Crystal, System, Method, Remark, ⁶⁷Zn NMR quadrupolar coupling parameter C_Q [MHz], Asymmetry parameter η of the electric field gradient tensor
InGaZnO4 quenched into the amorphous state at 3 K ps⁻¹, "Zn atom (bonded to 4 O; 3.83 Å from the defect) at an O vacancy holding one H (charge -1; as H on metal; the missing O was bonded to 2 Ga and 1 Zn; nearest metals Ga at 1.6 Å, Zn at 1.7 Å, Ga at 2.1 Å, Ga at 3.1 Å and Zn at 3.5 Å)", DFT-r2SCAN, "such values missed their lab check; a learned potential made the glass; it may ionize in a larger cell; metals trap two of the electrons, and in HSE06 such forms are almost never as stable as charge +1", 35.9, 0.51